DFT results

Crystal & Space group & System & Method & Remark & E_surf [J m-2] & observed \\
\hline
RbRuF6 & R-3m & (11-20) surface, 7.8 Å film & HSE06 & - & 0.1 & - \\
Ag2Mg4Sr(001) surface & P42/mnm, No. 136 & 6.8 Å film & PET-MAD-S 1.6 (machine-learned potential) & - & 0.8 & - \\
CuNi2Ge4(10-11) surface & R-3m, No. 166 & 9.8 Å film & r2SCAN & - & 1.0 & - \\
TiMo8 & C2/m & (100) surface, 18.0 Å film & PET-OMat-S (machine-learned potential) & - & 3.0 & - \\
ZnRh2La2(001) surface & C2/c, No. 15 & 3.8 Å film & PET-OMAD-S (machine-learned potential) & - & 1.2 & - \\
Pd2AsTe(11-20) surface & P-6m2, No. 187 & 9.9 Å film & r2SCAN & - & 0.6 & - \\
PtSe(101) surface & P42/m, No. 84 & 9.6 Å film & SCAN & doubtful: it includes the strain energy of another functional's geometry & 0.9 & - \\
Pt3O4 & Pm-3n & (111) surface, 8.1 Å film & SOGGA & - & 1.7 & - \\
NiPdPtFe(100) surface & I-4m2, No. 119 & 7.6 Å film & EAM (force field) & - & 2.1 & - \\
Pd5Rh(010) surface & Cmmm, No. 65 & 11.6 Å film & optB88-vdW & doubtful: it includes the strain energy of another functional's geometry & 1.8 & - \\
GaPd2SrSi(100) surface & P4/nmm, No. 129 & 6.4 Å film & HSE06 & doubtful: it includes the strain energy of another functional's geometry & 0.9 & - \\
Ba4AsP(101) surface & P4/mmm, No. 123 & 8.8 Å film & PBEsol & - & 0.4 & - \\
Hf2Pt2AlSb & I-42d & (110) surface, 6.6 Å film & PBEsol & - & 1.9 & - \\
Au2CaBaAs2(11-20) surface & P-3m1, No. 164 & 4.5 Å film & MACE-MPA-0 (machine-learned potential) & - & 0.7 & - \\
BiCa(110) surface & P4/mmm, No. 123 & 13.1 Å film & r2SCAN & - & 0.5 & - \\
Sn2Pb2SeTe3(010) surface & C2/m, No. 12 & 4.4 Å film & r2SCAN+rVV10 & doubtful: it includes the strain energy of another functional's geometry & 0.3 & - \\
Na2TiNi2S4 & C2/m & (010) surface, 7.0 Å film & optB88-vdW & doubtful: it includes the strain energy of another functional's geometry & 1.0 & - \\
Zr4TiC5 & I4/mmm & (110) surface, 6.9 Å film & HISS & doubtful: it includes the strain energy of another functional's geometry & 1.7 & - \\
theta-alumina(100) surface & - & 17.2 Å film & rigid-ion Morse (force field) & - & 1.7 & Al2O3 (phase not stated): mean surface energy = 0.905 J/m² (face) \\
LiSb3O4Cl2(110) surface & Amm2, No. 38 & 5.6 Å film & r2SCAN+rVV10 & doubtful: the cell's symmetry or starting geometry may have kept it from a lower structure & 0.6 & - \\
PtRu6Ta5(010) surface & Immm, No. 71 & 10.2 Å film & r2SCAN & - & 2.6 & - \\
tin monoxide (SnO) & P212121, No. 19 & (010) slab, 8.2 Å film & MACE-MPA-0 (machine-learned potential) & - & 0.5 & - \\
AlPdMg2(0001) surface & P63/mmc, No. 194 & 17.2 Å film & EAM (force field) & - & 0.5 & - \\
AlAuNiZr(10-10) surface & P-3m1, No. 164 & 7.4 Å film & EAM (force field) & - & 1.5 & - \\
Fe2Pd6Au & Fmmm & (010) surface, 11.4 Å film & r2SCAN & - & 1.6 & - \\
In2PdZr(001) surface & Cmcm, No. 63 & 13.9 Å film & LDA & doubtful: it includes the strain energy of another functional's geometry & 1.7 & - \\
InGa3Al2N6 & C2 & (100) surface, 9.6 Å film & PBEsol & - & 2.1 & - \\
SnAuGd(10-10) surface & P63mc, No. 186 & 12.1 Å film & HSE06 & doubtful: it includes the strain energy of another functional's geometry & 1.4 & - \\
InNi8(100) surface & I4/mmm, No. 139 & 7.6 Å film & LDA & doubtful: it includes the strain energy of another functional's geometry & 3.0 & - \\
Sc2Pt5Zn & Pbam & (100) surface, 11.1 Å film & HSEsol & doubtful: it includes the strain energy of another functional's geometry & 2.3 & - \\
Ni5Ga6 & Immm & (001) surface, 11.9 Å film & GAM & doubtful: it includes the strain energy of another functional's geometry & 1.5 & - \\
NiBaGe2(11-20) surface & R-3m, No. 166 & 4.1 Å film & r2SCAN+rVV10 & - & 0.9 & - \\